DFT results

## [In(C10H13N2O8)(H2O)] in water, capped trigonal prismatic, singlet, ligand bound by 2 amine N and 4 carboxyl O, protonated at carboxyl O; ligand, in any protonation state: ethylenediaminetetraacetate
B3LYP-D4/C-PCM with 12 explicit outer waters results
mean bond length from In to the ligand's carboxyl O: 2.233 Å
mean bond length from In to the ligand's amine N: 2.402 Å
mean bond length from In to water: 2.204 Å
number of hydrogen bonds donated to the outer waters: 3
number of hydrogen bonds accepted from the outer waters: 5